Calculations on substitutional Mg on the Zr site complexed with substitutional N on the O site in baddeleyite (zirconium oxide) (charge +2, spin 1/2, on the O site with 3 Zr at a mean 2.09 Å, about C1 symmetry, nucleus: Zr with 7 O at 2.04 to 2.47 Å, 3.54 Å from the atom with the most spin) with PBEsol on HSE06 geometries (remark: the isotropic part lacks core polarization) yield an axial ⁹¹Zr hyperfine coupling b (A∥ = a + 2b) of -1.12 MHz.